Calculated properties

tetragonal MnFeAs(1 0 0) surface in P4/nmm, No. 129, slab: large / RPBE / C adsorption energy (RPBE) 2.06 eV / O adsorption energy (RPBE) -0.84 eV / difference in energy of adsorption (C minus O) at the GGA-RPBE level 2.90 eV
TbPtGa(1 0 1) surface in Pnma, No. 62 / RPBE / C adsorption energy (RPBE) 2.37 eV
Ni4B3 in C2221, No. 20 / RPBE (remark: +1.89 eV on another face) / C adsorption energy (RPBE) 1.57 eV
Rh3Te8(02-21) surface in R-3, No. 148 / RPBE / C adsorption energy (RPBE) 3.87 eV / RPBE adsorption energy of CH3 1.11 eV / RPBE adsorption energy difference ΔE_C − ΔE_CH3 2.76 eV